Relaxed structures from a DFT study of an O vacancy near the interface of GeO2 on Ge(001)

They can include metastable forms and reference structures, such as a clean host or a free molecule. Learned potentials proposed many of the starting structures, and made any amorphous part.

A reaction's end (ClGe124H7O62), relaxed in HSE06:
194
Lattice="11.3532 0 0 0 11.3532 0 0.4811 -0.3806 28.5721" pbc="T T T"
O 4.963 4.868 0.116
H 4.305 9.277 0.07
O 5.95 0.329 0.522
O 3.123 2.834 0.843
O 8.547 8.277 0.796
H 11.115 5.439 1.017
Ge 7.216 1.309 1.288
Ge 2.034 7.428 1.311
Ge 9.75 9.489 1.313
Ge 1.925 1.671 1.46
Ge 4.255 4.034 1.503
Ge 10.144 4.378 1.535
Ge 3.83 9.186 1.504
Ge 7.391 7.14 1.564
Ge 0.168 8.386 2.644
Ge 3 11.188 2.715
Ge 8.607 11.194 2.673
Ge 5.881 2.746 2.777
Ge 0.141 2.774 2.767
Ge 2.931 5.631 2.764
Ge 5.709 8.361 2.844
Ge 8.662 5.62 2.976
Ge 4.449 1.259 4.149
Ge 10.05 1.277 4.102
Ge 1.479 9.873 4.143
Ge 1.518 4.212 4.2
Ge 10.154 7.05 4.237
Ge 7.159 9.864 4.164
Ge 7.214 4.152 4.265
Ge 4.377 6.917 4.275
Ge 2.986 2.731 5.529
Ge 8.665 2.702 5.584
Ge 2.926 8.427 5.569
Ge 8.64 8.464 5.564
Ge 5.815 11.26 5.647
Ge 11.434 11.256 5.59
Ge 5.784 5.529 5.684
Ge 0.145 5.598 5.669
Ge 1.533 1.337 6.96
Ge 7.242 1.324 7.044
Ge 10.052 4.149 7.018
Ge 7.231 7.016 6.987
Ge 4.358 9.831 7.006
Ge 10.026 9.857 7.039
Ge 4.359 4.112 7.056
Ge 1.557 7.02 7.059
Ge 2.934 -0.085 8.392
Ge 11.485 2.739 8.417
Ge 8.624 5.591 8.405
Ge 5.796 8.41 8.411
Ge 11.457 8.427 8.444
Ge 8.633 -0.085 8.479
Ge 5.805 2.723 8.457
Ge 2.964 5.576 8.462
Ge 4.344 1.312 9.837
Ge 7.214 4.192 9.838
Ge 10.025 6.996 9.849
Ge 1.541 9.853 9.837
Ge 10.076 1.339 9.871
Ge 1.526 4.152 9.861
Ge 4.392 7.008 9.866
Ge 7.195 9.822 9.855
Ge 5.723 -0.138 11.232
Ge 8.659 2.807 11.245
Ge 11.451 5.582 11.25
Ge 11.493 -0.102 11.273
Ge 2.948 2.734 11.281
Ge 5.79 5.576 11.28
Ge 8.62 8.418 11.287
Ge 2.966 8.45 11.265
Ge 7.152 1.354 12.509
Ge 1.512 7.027 12.634
Ge 1.563 1.283 12.719
Ge 4.336 4.188 12.702
Ge 10.078 4.191 12.726
Ge 7.183 7.001 12.704
Ge 10.082 9.833 12.689
Ge 4.338 9.858 12.763
Ge 8.572 -0.018 13.892
Ge 5.748 2.67 14.006
Ge 11.524 2.723 14.101
Ge 2.878 5.63 14.092
Ge 8.653 5.645 14.115
Ge 5.744 8.402 14.144
Ge 11.529 8.413 14.144
Ge 2.927 -0.1 14.263
Ge 7.209 4.08 15.32
Ge 7.266 9.889 15.34
Ge 10.009 1.278 15.373
Ge 4.428 1.321 15.615
Ge 1.559 4.157 15.553
Ge 10.097 7.029 15.588
Ge 4.19 7.084 15.598
Ge 1.532 9.791 15.75
Ge 5.602 5.373 16.543
Ge 9.13 9.028 16.641
Ge 8.828 2.918 16.733
Ge 10.879 10.83 16.742
Ge 5.949 -0.13 16.848
Ge 11.24 5.314 16.905
Ge 3.31 3.095 16.969
O 9.908 4.204 17.209
O 4.564 4.264 17.445
Ge 2.926 8.434 17.382
H 6.837 0.737 17.741
Cl 6.947 6.495 17.848
O 8.287 2.312 18.304
H 0.403 5.637 18.291
O 8.403 9.026 18.261
O 10.866 0.265 18.353
Ge 4.647 9.948 18.45
O 2.653 2.703 18.558
O 1.962 7.432 18.57
O 3.81 -0.054 19.247
O 10.501 7.579 19.491
O 1.06 9.717 19.614
Ge 0.834 8.003 19.809
Ge 9.087 8.611 19.798
O 5.686 9.433 19.779
Ge 8.444 3.088 19.852
O 7.099 4.214 19.922
H 5.093 6.979 19.854
Ge 11.142 10.882 19.903
O 10.046 3.738 20.033
Ge 2.932 3.195 20.21
O 4.235 4.364 20.39
Ge 6.048 7.894 20.58
O 9.738 10.053 20.55
O 1.476 3.976 20.749
O 7.812 7.874 20.719
Ge 4.098 0.325 20.917
O 0.408 0.705 20.997
O 8.225 1.893 21.105
Ge 5.827 4.451 21.1
O 3.215 1.792 21.201
O 5.788 0.581 21.291
Ge 11.194 3.869 21.339
O 1.191 7.583 21.464
O 6.12 6.028 21.788
O 3.572 10.326 21.893
Ge 6.797 1.746 22.088
O 10.876 5.389 22.084
O 5.595 8.3 22.336
O 6.013 3.274 22.351
O 10.876 2.709 22.59
Ge 11.428 1.065 22.673
Ge 0.385 6.719 22.772
Ge 4.463 9.477 23.119
O 10.258 -0.054 23.262
Ge 6.126 6.727 23.486
O 10.39 7.508 23.587
O 1.484 0.987 23.693
O 7.278 1.292 23.679
O 3.534 2.944 23.787
O 7.771 6.103 23.8
O 1.663 6.29 23.885
O 4.554 5.978 23.952
O 3.289 8.573 24.006
O 5.216 10.68 24.105
H 3.922 3.738 24.169
Ge 3.174 6.908 24.531
Ge 6.739 -0.042 24.635
Ge 9.252 6.62 24.612
O 8.091 10.217 24.643
Ge 2.207 2.254 24.653
O 6.094 8.004 24.759
O 1.027 3.49 24.941
Ge 9.675 10.975 24.881
O 10.171 5.251 25.175
O 10.631 9.693 25.544
H 9.619 0.865 25.747
Ge 11.311 4.276 26.043
O 8.693 7.579 25.975
O 2.84 1.493 26.082
O 6.484 0.577 26.245
Ge 6.987 7.871 26.247
O 3.071 6.783 26.27
O 1.768 10.124 26.579
O 10.409 3.004 26.843
O 6.321 6.471 27.047
Ge 11.576 9.406 26.95
Ge 2.658 0.146 27.141
O 0.463 7.695 27.084
O 0.966 5.061 27.246
O 6.664 9.273 27.229
Ge 1.787 6.606 27.468
Ge 5.946 10.848 27.492
O 4.211 10.842 27.556
O 8.078 4.308 27.66
Ge 9.337 3.217 28.22
Ge 6.894 5.425 28.325
O 10.789 9.938 28.42
O 1.743 0.658 28.534
O 8.609 1.641 28.526
